Simulation summary

(11-20) ScZr2NbFe8 surface (R3m)
functional: r²SCAN+rVV10
γ_surf: 2.8 J/m2

(121) CaSn2O4 surface (Imma)
functional: r²SCAN
γ_surf: 0.7 J/m2

(310) SrPt3Se4 surface (Pm-3n)
functional: r²SCAN+rVV10
γ_surf: 0.9 J/m2

(0001) SnTeS4 surface (P-3m1)
functional: r²SCAN+rVV10
γ_surf: 0.1 J/m2

MnFe3N4 (I-42m), (110) surface
functional: r²SCAN
γ_surf: 1.5 J/m2

(0001) CaBe5P4 surface (P63mc)
functional: r²SCAN
remark: may be polar
γ_surf: 0.6 J/m2

RbPO3 (P21/c), (100) surface
functional: r²SCAN
γ_surf: 0.3 J/m2

TaOI2Br (Cm), (20-1) surface
functional: r²SCAN+rVV10
γ_surf: 0.1 J/m2

(10-10) Ir2WO6 surface (P321)
functional: r²SCAN
γ_surf: 1.9 J/m2

(110) chalcopyrite NaPN2 surface (I-42d)
functional: r²SCAN
γ_surf: 1.6 J/m2

(0001) Li6Tc3N6HF2 surface (P63/mcm), same orientation, cut at a different position
functional: r²SCAN
remark: perhaps lowered by a distortion
γ_surf: 0.1 J/m2

(100) LiPt2Al surface (P4/mmm)
functional: r²SCAN
γ_surf: 1.8 J/m2

(10-1) Ca3YAlTi3O12 surface (Pc)
functional: r²SCAN
γ_surf: 1.4 J/m2

(100) Fe3Ir5B2 surface (P4/mbm)
functional: r²SCAN
γ_surf: 2.2 J/m2

(111) Mn2Ir surface (Cmmm)
functional: r²SCAN
γ_surf: 2.3 J/m2

(001) V2O5 surface (Cmm2)
functional: r²SCAN
remark: may be polar
γ_surf: 0.4 J/m2

(101) FeBi3 surface (Pnma)
functional: r²SCAN+rVV10
γ_surf: 0.3 J/m2

(0001) NiPd2 surface (P-3m1)
functional: r²SCAN
γ_surf: 1.2 J/m2

(11-1) Ca4Y2Mn3Al9 surface (C2/m)
functional: r²SCAN
γ_surf: 1.1 J/m2

(100) BiFeO3 surface (P213)
functional: r²SCAN+U
γ_surf: 0.6 J/m2

(116) CoPd5ZnS2 surface (I-4m2)
functional: r²SCAN
γ_surf: 0.9 J/m2

(10-1) ZrP2O5F4 surface (P21/m)
functional: r²SCAN+rVV10
γ_surf: 0.1 J/m2

(112) CrMnFeC surface (Pna21)
functional: r²SCAN
γ_surf: 2.2 J/m2

(101) YCr2ZrO6 surface (P21)
functional: r²SCAN
γ_surf: 1.1 J/m2